CHCHCCHCHC* + O* -> CCHCHCCHC* + OH* on Ru (10-11) was studied in rev-vdW-DF2 (remark: not checked against measurements), where its reaction energy at infinite separation of the adsorbed species equals 0.07 eV.